Computed values

1. CuNb$_2$Se$_6$ in C2/m, No. 12, sheet, 1 layer: r2SCAN+D3(BJ)-ATM electron work function 5.21 eV
2. Cu$_3$PS$_4$ in P-43m, No. 215, v$_{P}$ (q = 0) defect, 32-atom cell, from the pure elements: PBEsol E$_f$ 2.53 eV
3. AlB$_2$P$_2$As (100) surface in C2, No. 5, 10.3 Å film: r2SCAN surface energy 1.29 J/m2
4. Ti2NbIn in P4/mmm, (110) surface, 9.4 Å film: PBEsol electron work function 4.49 eV
5. Pd5Ag2Te in I4mm: HSE06 near-Fermi-level density of states (DOS, window half-width ≈ 0.4 eV) 0.298 states/eV per atom
6. Co$_3$PtNi$_2$ (110) surface in C2/m, No. 12, 9.7 Å film: r2SCAN+rVV10 near-Fermi-level density of states (DOS, window half-width ≈ 0.2 eV) 0.877 states/eV per atom, spin polarization near the Fermi level -70.78 %, highest spin magnetic moment among all atomic sites 2.201 Bohr magnetons
7. MnAl in P4/mmm, No. 123, Au$_{Al}$ defect, 1 in 16: r2SCAN (remark: doubtful: it includes the strain energy of another functional's geometry) substitution energy E$_{sub}$ 0.51 eV
8. Zr$_3$O in P6$_3$22, No. 182, Bi$_{Zr}$ defect, 1 in 18: r2SCAN+SOC near-Fermi-level density of states (DOS, window half-width ≈ 0.4 eV) 0.650 states/eV per atom